formula & symmetry & system & method & V/N [Å³ per atom] \\
\hline
Cu2B2SSe3 & P1 & 50% unlike-species pairs, C2 ordering & MACE-MPA-0+D3(BJ) (machine-learned potential) & 16 \\